Simulation summary

TaRu$_{3}$, (0001) surface slab, about 9 Å thick, with Al for the outermost Ru | LDA | work function Φ 4.50 eV
Ag$_{4}$Sn (I4/m), (101) face, 10.6 Å film | HSE06 (remark: doubtful) | work function Φ 4.00 eV
Ti$_{7}$Ni$_{3}$ (P6$_{3}$mc), (10$\bar{1}$0) face, 13.5 Å film | r2SCAN | work function Φ 3.34 eV
MnFe$_{2}$PtNi$_{2}$ (P4mm), (110) face, 3.7 Å film | HSE06 (remark: not the ground state; doubtful) | work function Φ 4.58 eV
ScRu$_{2}$CoGa$_{4}$ (R$\bar{3}$m), (11$\bar{2}$0) face, 6.4 Å film | r2SCAN+rVV10 | work function Φ 4.48 eV
Nb$_{2}$VC$_{2}$ (C2/m), (001) face, 5.5 Å film | PBEsol | work function Φ 3.35 eV
ScIrGa$_{2}$, (110) surface slab, about 8 Å thick (on the ordered crystal's own axes), with Y for the outermost Sc | PBEsol | work function Φ 3.09 eV
Zr$_{2}$Pt$_{2}$Ga (C2/c), (100) face, 13.3 Å film | HSE06 | work function Φ 3.87 eV
PdIn$_{2}$, (111) surface slab, about 7 Å thick, with Al for the outermost In | OFR2 | work function Φ 4.09 eV
NbGe$_{2}$ (P6$_{4}$22), (0001) face, 11.3 Å film | r2SCAN | work function Φ 4.32 eV
Ti$_{2}$NbSb (P4/mmm), (110) face, 7.3 Å film | PBEsol | work function Φ 4.26 eV
TiW$_{4}$ (I4/m), (110) face, 10.0 Å film | r2SCAN | work function Φ 4.06 eV
Hf$_{3}$C$_{2}$N (P$\bar{3}$m1), (10$\bar{1}$0) face, 11.2 Å film | r2SCAN | work function Φ 4.43 eV
Ba$_{4}$Zn$_{2}$In (R$\bar{3}$m), (10$\bar{1}$1) face, 4.9 Å film | r2SCAN+SOC | work function Φ 2.03 eV
Hf$_{2}$TiS$_{2}$Se$_{4}$, bismuth replacing sulfur (Bi$_{\mathrm{S}}$) in a sheet, 1 in 6 | HSE06 (remark: doubtful) | work function Φ 5.43 eV
V$_{4}$NiGa (Cmmm), (100) face, 5.9 Å film | r2SCAN | work function Φ 4.53 eV
CsCl-type ScIr, (110) face, 9.0 Å film | r2SCAN (remark: doubtful) | work function Φ 4.27 eV
MgHfZrZn (P4mm), (110) face, 8.7 Å film | HSE06 | work function Φ 3.71 eV
MnIr$_{5}$ (Cmmm), (010) face, 11.4 Å film | HSE06 (remark: doubtful) | work function Φ 5.34 eV
LaSc5Zn4 (P4/mmm), (110) surface, 9.4 Å film | r2SCAN | work function Φ 3.58 eV
HfTi4N5 (I4/mmm), (110) surface, 4.3 Å film | HSE06 | work function Φ 2.40 eV
TiRh$_{2}$, (010) surface slab, about 12 Å thick | r2SCAN | work function Φ 4.91 eV
Hf4AlC2Te (P-6m2), (11-20) surface, 8.4 Å film | r2SCAN | work function Φ 3.63 eV
Y$_{2}$CoAl (P4/mmm), (110) face, 4.8 Å film | HSE06 (remark: doubtful) | work function Φ 2.95 eV
Cu$_{5}$Sn (Cmmm), (100) face, 5.7 Å film | PBEsol | work function Φ 4.67 eV
Y$_{2}$Ni$_{6}$B (Fm$\bar{3}$m), (111) face, 8.9 Å film | r2SCAN | work function Φ 3.64 eV
Ce$_{2}$In (P6$_{3}$/mmc), (11$\bar{2}$0) face, 8.1 Å film | PBEsol | work function Φ 3.31 eV
Ti6In2N (Fm-3m), (111) surface, 14.3 Å film | PBEsol | work function Φ 4.51 eV
Ti2NbVO8 (Imm2), (010) surface, 9.8 Å film | r2SCAN | work function Φ 5.45 eV
Mg2LaZn4 (I4/mmm), (100) surface, 10.4 Å film | BEEF-vdW | work function Φ 4.21 eV
In$_{2}$GaAl$_{2}$As$_{5}$ (C2), (100) face, 4.6 Å film | PBEsol | work function Φ 4.78 eV
RuCoNi$_{2}$ (R$\bar{3}$m), (11$\bar{2}$0) face, 7.6 Å film | HSE06 (remark: doubtful) | work function Φ 4.07 eV